DFT results

Within HSE06, AlCdIr2 (space group P4/mmm, No. 123) is found to have an elastic stiffness coefficient c13 of 156.2 GPa, an elastic stiffness coefficient c33 of 278.7 GPa, an elastic stiffness coefficient c44 of 121.3 GPa, a ν_H of 0.289, a longitudinal wave velocity of the polycrystalline aggregate of 4.828 km s⁻¹ and a transverse wave speed c_T in a polycrystalline solid of 2.629 km s⁻¹.
Within MACE-MPA-0 (machine-learned potential), RuCuAg2 (space group P4mm, No. 99) is found to have an atomic volume of 15.4 Å³ per atom.
MoNbSi4 (space group P4/mmm, No. 123) was studied in HSE06, where its density of states within about 0.2 eV of the Fermi energy equals 0.189 states/eV per atom, its VRH shear modulus G equals 176.0 GPa, its Young's modulus (Voigt–Reuss–Hill average) equals 411.3 GPa, its elastic stiffness coefficient c11 equals 349.0 GPa, its elastic stiffness coefficient c12 equals 142.5 GPa and its elastic stiffness coefficient c13 equals 100.5 GPa.
Within PET-OMat-S (machine-learned potential), HgCs2I (space group Cmcm, No. 63) is found to have a VRH shear modulus G of 2.86 GPa, a Young's modulus (Voigt–Reuss–Hill average) of 7.30 GPa, a ν_H of 0.274, a longitudinal wave velocity of the polycrystalline aggregate of 1.491 km s⁻¹, a transverse wave speed c_T in a polycrystalline solid of 0.831 km s⁻¹ and a θ_D from elastic constants of 70.61 K.
Within PBEsol, ScKTe2 (space group P-3m1, No. 164) is found to have a frequency of the lowest Γ-point optical mode (negative values denote imaginary frequencies) of 88.80 cm-1.
Within r²SCAN, CaHe2SnF6 (space group Fm-3m, No. 225) is found to have a formation energy from the elements of -2.66 eV per atom.
Hf3TaN4 (space group Pmm2) (+1.5% uniaxial strain along [100]) was studied in LDA, where its density of states within about 0.2 eV of the Fermi energy equals 0.316 states/eV per atom.
Rb4HCl2Br (space group P2/m, No. 10) (+1% axial strain in the [100] direction) was studied in PBEsol, where its theoretical E_g^dir equals 3.655 eV.
Within PBEsol, Si2Ge3C (space group Imm2, No. 44) (external pressure of 10 GPa) (remark: without LO-TO splitting) is found to have a top zone-centre optical mode of 705 cm-1.
Within PBEsol, vacancy-ordered double perovskite Rb2PdBr6 (space group Fm-3m) is found to have a frequency of the lowest Γ-point optical mode (negative values denote imaginary frequencies) of 21.95 cm-1.
Within Stillinger-Weber (force field), ordered Zn0.25Hg0.75Se (space group Amm2, No. 38) is found to have an atomic volume of 28.9 Å³ per atom.
ordered Ga0.4Al0.6P0.8As0.2 (space group Imm2, No. 44) (external pressure of 8 GPa) was studied in RS-DDH, where its theoretical E_g^dir equals 2.153 eV.
Within HSE06, ordered Si0.375Ge0.625 (space group Pmm2, No. 25) is found to have a theoretical E_g^dir of 1.165 eV.
Within r²SCAN, ordered In0.5Ga0.5As0.75Sb0.25 (space group R3m, No. 160) (remark: without LO-TO splitting) is found to have a top zone-centre optical mode of 252 cm-1.
Sn2Au2Ba (space group I4/mmm, No. 139) (+4.5% shear, axes [110] and [001]) was studied in HSE06, where its theoretical electronic band gap equals 0.00 eV.
Within PET-OMat-S (machine-learned potential), YMn2Zn (space group R3m) is found to have an elastic stiffness coefficient c44 of 36.37 GPa, a ν_H of 0.260, a longitudinal wave velocity of the polycrystalline aggregate of 4.608 km s⁻¹, a transverse wave speed c_T in a polycrystalline solid of 2.624 km s⁻¹ and a θ_D from elastic constants of 327.8 K.
CaBa2Na3P2As (space group Amm2, No. 38) (lattice fixed to that of Na3Ba2CaP2Sb) was studied in HISS, where its theoretical E_g^dir equals 2.107 eV.
Within MVS, ordered Sc0.5In0.5N (space group R-3m, No. 166) is found to have an average electron effective mass of 0.69 m0.
RhRu2LuB2 (space group Cmmm, No. 65) was studied in revTPSS (remark: doubtful: it includes the strain energy of another functional's geometry), where its formation energy from the elements equals -0.62 eV per atom.
Within OFR2, MnCu2SiSe4 (space group Fmm2, No. 42) is found to have a largest local spin magnetic moment μ_spin of 4.213 Bohr magnetons.
Al2Pd2MgBa (space group P-3m1, No. 164) was studied in HSE06 (remark: without LO-TO splitting), where its top zone-centre optical mode equals 306 cm-1.
scheelite LuNbO4 (space group I41/a) was studied in PBEsol, where its theoretical E_g^dir equals 3.790 eV.
InTi8 (space group I4/mmm, No. 139) was studied in r²SCAN, where its frequency of the lowest Γ-point optical mode (negative values denote imaginary frequencies) equals 116.7 cm-1.
Within WC, InCu4Sn (space group F-43m) is found to have a density of states within about 0.2 eV of the Fermi energy of 0.233 states/eV per atom.
Within r2SCAN+rVV10+SOC, HgCs2ClBr3 (space group Immm, No. 71) is found to have a formation energy from the elements of -1.65 eV per atom.
Within SCAN+rVV10, CdKSbBr5Cl (space group P1, No. 1) (remark: doubtful) is found to have a directionally averaged hole effective mass (harmonic mean) of 3.281 m0.
Within r²SCAN, Li2NaSbBr6 (space group R-3, No. 148) (remark: doubtful) is found to have a directionally averaged hole effective mass (harmonic mean) of 3.000 m0.
Within r2SCANh+SOC, AgZnAsO4 (space group I-4) is found to have a theoretical electronic band gap of 2.36 eV.
Li5H4F (space group C2/m, No. 12) was studied in PBEsol, where its formation energy from the elements equals -0.94 eV per atom.
Within LDA, In2AuPd (space group P-3m1, No. 164) (remark: doubtful: it includes the strain energy of another functional's geometry) is found to have a formation energy from the elements of -0.36 eV per atom.
VMo2C (space group P63/mmc, No. 194) was studied in HSE06, where its atomic volume equals 13.0 Å³ per atom.
Within r²SCAN, ZnLa2BaSe5 (space group I4/mcm, No. 140) (remark: without LO-TO splitting) is found to have a top zone-centre optical mode of 254 cm-1.